{"compound": "gaseous VI4", "system": "name: vanadium tetraiodide", "method": "binary-encounter-Bethe (BEB) theory on G0W0 levels//ωB97X-D3(BJ)", "remark": "not checked against measurements", "Maxwellian electron-impact ionization rate coefficient at Te = 2 eV [m³/s]": 1.4e-15, "Maxwellian electron-impact ionization rate coefficient at Te = 3 eV [m³/s]": 1e-14, "Maxwellian electron-impact ionization rate coefficient at Te = 5 eV [m³/s]": 5.5e-14, "Maxwellian electron-impact ionization rate coefficient at Te = 10 eV [m³/s]": 2.3e-13}